DFT results

crystal & system & functional & remark & initial-state ΔBE(O 1s) vs. the O mean in the defect-free film [eV] & initial-state oxygen 1s core-electron binding energy minus that of the same atom without the defect [eV] \\
\hline
amorphous InGaZnO4 of low density (4.75 g/cm³) & O atom (bonded to 1 In and 2 Zn; 2.97 Å from the defect) at an O vacancy holding one H (charge +1; as H on metal; the missing O was bonded to 1 Ga and 3 Zn; nearest metals Ga at 1.7 Å, Zn at 2.0 Å, Zn at 2.3 Å, Zn at 2.6 Å and Ga at 3.8 Å) & DFT-r2SCAN & not checked against measurements; a learned potential made the glass; without the cell's charged background, about 0.2 eV higher per unit of positive charge; with the core hole its sign may differ & -0.17 & 0.27 \\